crystal, system, method, remark, ground-state Bader charge of Ir [e], q_Bader(Ir) with the core hole (hole charge included) [e], spread of initial-state Ir 4f7/2 binding-energy shifts over like sites (maximum minus minimum) [eV]
bare Ir(111) slab, "surface Ir atom (bonded to H and 9 Ir; level with the adsorbate-free surface's top heavy atom; one of 5 alike) beside reacted H2Se (split into Se (on Ir) and 2 × H (on Ir)), coverage 0.98 per nm²", r²SCAN on r²SCAN+rVV10 geometries, other products may be lower, -0.03, -0.18, 0.10